Simulation summary

formula & space group & theory & remark & ω$_{max}$(Γ) [cm-1] \\
\hline
Ni4Au3 & I4/mmm & PBEsol & without LO-TO splitting & 252 \\
tetragonal Cs$_{2}$PbCl$_{2}$Br$_{2}$ & I4/mmm & PBEsol & without LO-TO splitting & 155 \\